crystal  symmetry  system  functional  remark  result
Hg₅SSeTe₃  No. 160  -2% uniaxial deformation along [0001]  PBEsol  -  lowest ω_opt(Γ) (< 0 if imaginary) 13.06 1/cm
Rb2AuAgSe2  C2/m  -  PBEsol  -  hole effective mass (harmonic mean over directions) 0.392 m_e; GH 5.74 GPa; aggregate Young's modulus Y (VRH) 15.28 GPa; Poisson's ratio (Voigt–Reuss–Hill average) 0.332; polycrystalline longitudinal sound velocity 2.140 km s⁻¹
SrCaLa2Rh  P4/mmm  -  r2SCAN  -  average volume per atom 38 Å^3/atom
CsRbSe2  Pmc21  on the lattice of CsRbTe2  LDA  -  calculated minimum direct energy gap 1.164 eV
ordered Cd₀.₈Zn₀.₂Te  No. 119  -  PBEsol  doubtful  direction-averaged optical dielectric constant 9.085; lattice thermal conductivity at 300 K, averaged over x, y and z 4.246 W m⁻¹ K⁻¹; κph(300 K) perpendicular to the c axis 4.634 W m⁻¹ K⁻¹; directionally averaged lattice thermal conductivity at 300 K without isotope scattering 4.307 W m⁻¹ K⁻¹; orientationally averaged refractive index in the long-wavelength limit 3.014
ScCd3AlO6  R3m  -  GW (G0W0@PBEsol)  -  calculated bandgap 1.8 eV
Al₃Co₂Fe₄Si₃  No. 44  -  HSE12s  -  D(E) averaged from about 0.4 eV below to about 0.4 eV above EF 0.106 states/eV per atom; ΔH_mix relative to Co₂AlSi (Fm3̄m) and Fe₂AlSi (Fm3̄m) -12.86 meV per atom
CMgTi₃  No. 221  -  PET-MAD-S 1.6 (machine-learned potential)  -  lowest ω_opt(Γ) (< 0 if imaginary) 221.1 1/cm
Co₂Mo₂W  No. 107  -  r²SCAN+rVV10  -  D(E) averaged from about 0.4 eV below to about 0.4 eV above EF 0.600 states/eV per atom; DOS spin polarization near EF -36.21 %; largest local magnetic moment (spin contribution) 1.304 μB
Cd3Zn2Sn  P4/mmm  -  r2SCAN  -  heat of formation 0.1 eV atom⁻¹
CdIn₂MgPt₂  No. 115  -  r2SCAN  without LO-TO splitting  highest-frequency Γ mode without LO–TO splitting 242 1/cm
TeS₂ (tellurium disulfide)  No. 92  -  HSE06  -  calculated bandgap 1.7 eV
ordered Si₀.₅Ge₀.₅  No. 187  [0001], [112̄0] shear strain component = +1.2%  HSE06  -  lowest ω_opt(Γ) (< 0 if imaginary) 67.17 1/cm
Al₇As₅P₂  No. 160  -  vdW-DF-cx  doubtful: it includes the strain energy of another functional's geometry  heat of formation -0.5 eV atom⁻¹
B₃V  No. 166  -  PBEsol  without LO-TO splitting  highest-frequency Γ mode without LO–TO splitting 943 1/cm
BrCl₃I₈  No. 1  (100) in-plane biaxial strain of -1.5%  rVV10  without LO-TO splitting  highest-frequency Γ mode without LO–TO splitting 287 1/cm
Sc2RuIn  P4/mmm  -  HSE06  -  D(E) averaged from about 0.2 eV below to about 0.2 eV above EF 0.223 states/eV per atom
AlGa₅InSb₇  No. 160  -  PET-OMat-S+D3(BJ) (machine-learned potential)  -  lowest ω_opt(Γ) (< 0 if imaginary) 23.48 1/cm
RbTe  Pbam  on the lattice of CsTe  revPBE0  -  calculated bandgap 2.3 eV
AgCuTl2S4  I-42m  -  r2SCAN  -  elastic tensor component C44 25.70 GPa; Poisson's ratio (Voigt–Reuss–Hill average) 0.366; polycrystalline longitudinal sound velocity 3.659 km s⁻¹; speed of sound (shear waves, polycrystal) 1.682 km s⁻¹; θD^el 195.8 K
I₂Lu₂Pb  No. 166  -  HSE06+D3(BJ)  -  average volume per atom 32 Å^3/atom
BrKO₂Se  No. 11  -  PBEsol  doubtful  conduction-band effective mass 0.50 m_e
AsGa₆P₃Sb₂  No. 8  -  r²SCAN+rVV10  -  heat of formation -0.3 eV atom⁻¹
LiBa2AgP2  P-6m2  -  LDA  -  average volume per atom 24 Å^3/atom